Computed values

ferroelectric orthorhombic HfO$_2$, gap: G0W0, wavelength: 532, thickness: 500 | an independent-particle absorption spectrum (r2SCAN, shifted to G0W0's gap) | calculated absorption onset relative to the band gap 0.35 eV | refractive index n (λ = 532 nm) 2.10 | birefringence Δn at 532 nm 0.050 [lab value: HfO2 (phase not stated): refractive index = 1.95 (infrared)]